We ran r²SCAN on the D022 TaNi<sub>3</sub> (101) surface (outermost layer Ni, subsurface Ni and Ta) and found that its WF is 4.5 eV.